Computed values

surface of dried amorphous SiO2, with exposed Si atoms under strain and 1.4 free OH per square nanometre, C atom (bonded to 2 H, C and Ru, and to Si of the surface) of intact adsorbed (2,4-dimethylpentadienyl)(ethylcyclopentadienyl)ruthenium, adsorbed at an areal density of 0.69/nm² / HSE06 ΔSCF on r2SCAN+rVV10 geometries (remark: its lab check passed, but had no case like this; one small patch, and a learned potential made the glass; the surface is metastable, as it has a lower form) / binding energy E_b of the carbon 1s level with respect to the vacuum level of the surface without adsorbates (calibrated to one measured line): 290.99 eV